Computed values

GaIn₂Zr [I4/mmm, #139], neutral zirconium vacancy (V_Zr), supercell size: 36 atoms
functional: HSEsol
average DOS within approximately ±0.4 eV of the Fermi level: 0.287 states/eV per atom

SnIr [P3̄m1, #164], ruthenium substituting for iridium (Ru_Ir), substitution level 1/18
functional: r2SCAN meta-GGA
average DOS within approximately ±0.4 eV of the Fermi level: 0.413 states/eV per atom

Ag₂AuCa₄ [R3̄m, #166], neutral calcium vacancy (V_Ca) (5-fold site), supercell size: 28 atoms
functional: r2SCAN meta-GGA
average DOS within approximately ±0.4 eV of the Fermi level: 0.647 states/eV per atom

Ba8IrO2 [P-1], neutral O interstitial, 33-atom cell
functional: HSE06 hybrid DFT
remark: doubtful: the average over energy may be far from the value at the Fermi level itself, and can even change the other way
average DOS within approximately ±0.4 eV of the Fermi level: 0.668 states/eV per atom

tetragonal Pt3Al [P4/mbm], Bi substituting for Al, 1 in 8
functional: HSE03
average DOS within approximately ±0.4 eV of the Fermi level: 0.431 states/eV per atom

ordered NbW₁.₅Mo₀.₅C₃ [Pmm2, #25]
functional: SCAN
average DOS within approximately ±0.4 eV of the Fermi level: 0.445 states/eV per atom

CoRu₅ [R32, #155]
functional: HSE06 hybrid DFT
average DOS within approximately ±0.4 eV of the Fermi level: 0.742 states/eV per atom

tantalum ditelluride (TaTe₂) [P6̄m2, #187]
functional: r2SCAN meta-GGA
average DOS within approximately ±0.4 eV of the Fermi level: 0.689 states/eV per atom

Zr2Ta2NbFe [C2/m]
functional: GGA-PBEsol
average DOS within approximately ±0.4 eV of the Fermi level: 0.874 states/eV per atom
energy relative to the composition-weighted average of Zr₂Nb₃Fe and Zr₂Ta₃Fe in their R3̄m forms: 0.309 meV atom⁻¹

CuNi₄Zr [F4̄3m, #216], neutral zirconium-on-copper antisite (Zr_Cu), supercell size: 24 atoms
functional: GGA-PBEsol
average DOS within approximately ±0.4 eV of the Fermi level: 0.683 states/eV per atom

BiGa₃Pt₄Sr₂ [C222, #21], lithium substituting for gallium (Li_Ga) (4-fold site), substitution level 1/9
functional: HSE06 hybrid DFT
remark: doubtful: it relaxed to a cell whose proportions differ from the given one's by over 8%
average DOS within approximately ±0.4 eV of the Fermi level: 0.324 states/eV per atom

Hf6VSb2 [P31m], neutral V-on-Sb antisite, 27-atom cell
functional: r2SCAN+rVV10
average DOS within approximately ±0.4 eV of the Fermi level: 0.806 states/eV per atom

ScIrNiIn [F-43m], neutral Sc-on-Ir antisite, 32-atom cell
functional: r2SCAN meta-GGA
average DOS within approximately ±0.4 eV of the Fermi level: 0.598 states/eV per atom

Ga₃MoZr₄ [I4/mcm, #140]
functional: r2SCAN+SOC
average DOS within approximately ±0.4 eV of the Fermi level: 0.866 states/eV per atom

Pd₂Ta [Immm, #71]
functional: GGA-PBEsol
average DOS within approximately ±0.4 eV of the Fermi level: 0.583 states/eV per atom

ordered SrZn₂Ge₀.₅Si₁.₅ [P4̄m2, #115], neutral interstitial oxygen (Oᵢ), supercell size: 30 atoms
functional: HSEsol
average DOS within approximately ±0.4 eV of the Fermi level: 0.148 states/eV per atom

MnTi₂Se₆ [C2/m, #12]
functional: r2SCAN+rVV10
average DOS within approximately ±0.4 eV of the Fermi level: 0.296 states/eV per atom
spin polarisation of the electronic states near the Fermi level: 33.40 %
maximum local spin moment: 3.307 μ_B

Nb₂TaC₃ [C2/m, #12]
functional: r2SCAN meta-GGA
average DOS within approximately ±0.4 eV of the Fermi level: 0.326 states/eV per atom

ordered RuPdSb₀.₅As₀.₅ [P4̄m2, #115]
functional: r2SCAN meta-GGA
average DOS within approximately ±0.4 eV of the Fermi level: 0.548 states/eV per atom
Hill-averaged shear modulus G_H: 56.51 GPa
Hill-averaged Young's modulus: 152.9 GPa
energy relative to the composition-weighted average of RuPdSb and RuPdAs in their F4̄3m forms: 9.066 meV atom⁻¹
Poisson's ratio (Voigt–Reuss–Hill average): 0.353
v_L (polycrystal): 5.025 km/s

GaPt₆Hf [P4/mmm, #123]
functional: r2SCAN meta-GGA
average DOS within approximately ±0.4 eV of the Fermi level: 0.470 states/eV per atom

Co₄RhTa [F4̄3m, #216], molybdenum substituting for tantalum (Mo_Ta), substitution level 1/4
functional: optB86b-vdW
average DOS within approximately ±0.4 eV of the Fermi level: 1.405 states/eV per atom
spin polarisation of the electronic states near the Fermi level: -52.04 %
net spin magnetization integrated over the cell: 22.18 μ_B
maximum local spin moment: 1.362 μ_B

Sn₂Rh [Fm3̄m, #225]
functional: AM05
average DOS within approximately ±0.4 eV of the Fermi level: 0.384 states/eV per atom

TiMoC2 [R3m], Si substituting for C (site 2 of 2), 7.14% Si
functional: r2SCAN meta-GGA
average DOS within approximately ±0.4 eV of the Fermi level: 0.126 states/eV per atom

In₂AgAuNi [P3m1, #156]
functional: r2SCAN meta-GGA
average DOS within approximately ±0.4 eV of the Fermi level: 0.462 states/eV per atom